Computed values

RPBE on r2SCAN geometries run on CoSi2 (cobalt disilicide) in Fm-3m, dissolved Ag, chemical-potential range limited by precipitation of the pure elements or by vacancies forming spontaneously, without other compounds as competing phases (remark: not checked against measurements; this route is in doubt) finished: equilibrium activation energy of diffusion as an interstitial, from its most stable site (Co-rich) = 3.01 eV, equilibrium activation energy of diffusion as an interstitial, from its most stable site (Si-rich) = 3.28 eV
optB86b-vdW on r2SCAN geometries run on WC (tungsten carbide) in P-6m2, dissolved Cu, chemical-potential range limited by precipitation of the pure elements or by vacancies forming spontaneously, without other compounds as competing phases (remark: not checked against measurements) finished: equilibrium activation energy of diffusion as an interstitial, from its most stable site (W-rich) = 5.41 eV, equilibrium activation energy of diffusion as an interstitial, from its most stable site (C-rich) = 5.90 eV
optB86b-vdW on r2SCAN geometries run on Ti5Si3 (pentatitanium trisilicide) in P63/mcm, dissolved W, chemical-potential range limited by precipitation of the pure elements or by vacancies forming spontaneously, without other compounds as competing phases (remark: not checked against measurements) finished: equilibrium activation energy of diffusion as an interstitial, from its most stable site (Ti-rich) = 3.05 eV, equilibrium activation energy of diffusion as an interstitial, from its most stable site (Si-rich) = 4.29 eV
RPBE on r2SCAN geometries run on TiN (titanium mononitride) in Fm-3m, dissolved Cu, chemical-potential range limited by precipitation of the pure elements or by vacancies forming spontaneously, without other compounds as competing phases (remark: not checked against measurements) finished: equilibrium activation energy of diffusion as an interstitial, from its most stable site (Ti-rich) = 5.10 eV, equilibrium activation energy of diffusion as an interstitial, from its most stable site (N-rich) = 6.86 eV
PBEsol on r2SCAN geometries run on Ta (tantalum metal) in Im-3m, dissolved Co (remark: the same calculation in r2SCAN missed its lab check) finished: equilibrium activation energy of diffusion as an interstitial, from its most stable site = 2.60 eV
RPBE on r2SCAN geometries run on TiB2 (titanium diboride) in P6/mmm, dissolved Si, chemical-potential range limited by precipitation of the pure elements or by vacancies forming spontaneously, without other compounds as competing phases (remark: not checked against measurements; may not be converged with the cell's size; this route is in doubt) finished: equilibrium activation energy of diffusion as an interstitial, from its most stable site (Ti-rich) = 9.67 eV, equilibrium activation energy of diffusion as an interstitial, from its most stable site (B-rich) = 8.36 eV
PBEsol on r2SCAN geometries run on TiSi2 (titanium disilicide) in Fddd, dissolved Pt, chemical-potential range limited by precipitation of the pure elements or by vacancies forming spontaneously, without other compounds as competing phases (remark: not checked against measurements) finished: equilibrium activation energy of diffusion as an interstitial, from its most stable site (Ti-rich) = 3.04 eV, equilibrium activation energy of diffusion as an interstitial, from its most stable site (Si-rich) = 3.74 eV
DFT (r2SCAN) run on HfN (hafnium mononitride) in Fm-3m, dissolved Ta, chemical-potential range limited by precipitation of the pure elements or by vacancies forming spontaneously, without other compounds as competing phases (remark: not checked against measurements) finished: equilibrium activation energy of diffusion as an interstitial, from its most stable site (Hf-rich) = 12.14 eV, equilibrium activation energy of diffusion as an interstitial, from its most stable site (N-rich) = 13.03 eV
DFT (r2SCAN) run on Ta2N (ditantalum nitride) in P-31m, dissolved Ni, chemical-potential range limited by precipitation of the pure elements or by vacancies forming spontaneously, without other compounds as competing phases (remark: not checked against measurements) finished: equilibrium activation energy of diffusion as an interstitial, from its most stable site (Ta-rich) = 3.07 eV, equilibrium activation energy of diffusion as an interstitial, from its most stable site (N-rich) = 4.61 eV
optB86b-vdW on r2SCAN geometries run on MoP (molybdenum phosphide) in P-6m2, dissolved Cu, chemical-potential range limited by precipitation of the pure elements or by vacancies forming spontaneously, without other compounds as competing phases (remark: not checked against measurements) finished: equilibrium activation energy of diffusion as an interstitial, from its most stable site (Mo-rich) = 4.06 eV, equilibrium activation energy of diffusion as an interstitial, from its most stable site (P-rich) = 4.23 eV
RPBE on r2SCAN geometries run on Ta4N3 in I4/mmm, dissolved Al, ordered alloy, X-rich limits defined by the elements or vacancy instability, phase diagram restricted to this compound and its elements (remark: not checked against measurements) finished: equilibrium activation energy of diffusion as an interstitial, from its most stable site (Ta-rich) = 8.07 eV, equilibrium activation energy of diffusion as an interstitial, from its most stable site (N-rich) = 8.16 eV
optB86b-vdW on r2SCAN geometries run on MoN (molybdenum mononitride) in Pnma, dissolved W, chemical-potential range limited by precipitation of the pure elements or by vacancies forming spontaneously, without other compounds as competing phases (remark: not checked against measurements; the perfect host can distort, which makes this less sure; this route is in doubt) finished: equilibrium activation energy of diffusion as an interstitial, from its most stable site (Mo-rich) = 10.70 eV, equilibrium activation energy of diffusion as an interstitial, from its most stable site (N-rich) = 11.78 eV
PBEsol on r2SCAN geometries run on Nb (niobium metal) in Im-3m, dissolved Ru (remark: the same calculation in r2SCAN missed its lab check) finished: equilibrium activation energy of diffusion as an interstitial, from its most stable site = 3.84 eV
optB86b-vdW on r2SCAN geometries run on NiSi (nickel monosilicide) in Pnma, dissolved Al, chemical-potential range limited by precipitation of the pure elements or by vacancies forming spontaneously, without other compounds as competing phases (remark: not checked against measurements) finished: equilibrium activation energy of diffusion as an interstitial, from its most stable site (Ni-rich) = 4.81 eV, equilibrium activation energy of diffusion as an interstitial, from its most stable site (Si-rich) = 3.82 eV
optB86b-vdW on r2SCAN geometries run on Mo2N (dimolybdenum nitride) in I41/amd, dissolved Ag, chemical-potential range limited by precipitation of the pure elements or by vacancies forming spontaneously, without other compounds as competing phases (remark: not checked against measurements; the host's order may not be its lowest; the perfect host can distort, which makes this less sure; a lower, rearranged form of the interstitial may be missing; this route is in doubt) finished: equilibrium activation energy of diffusion as an interstitial, from its most stable site (Mo-rich) = 6.50 eV, equilibrium activation energy of diffusion as an interstitial, from its most stable site (N-rich) = 6.76 eV
DFT (r2SCAN) run on TaN (tantalum mononitride) in P-6m2, dissolved Al, chemical-potential range limited by precipitation of the pure elements or by vacancies forming spontaneously, without other compounds as competing phases (remark: not checked against measurements) finished: equilibrium activation energy of diffusion as an interstitial, from its most stable site (Ta-rich) = 9.66 eV, equilibrium activation energy of diffusion as an interstitial, from its most stable site (N-rich) = 12.32 eV